First-principles data

C–Ge pair (neutral atoms, isolated), lowest unrestricted SCF solution located
functional: scalar-relativistic r2SCAN
⟨S**2⟩ at r = 0.125 Å: 0.00
⟨S**2⟩ at r = 0.15 Å: 0.00
⟨S**2⟩ at r = 0.2 Å: 0.00
⟨S**2⟩ at r = 0.25 Å: 0.00
⟨S**2⟩ at r = 0.3 Å: 0.00
⟨S**2⟩ at r = 0.35 Å: 0.00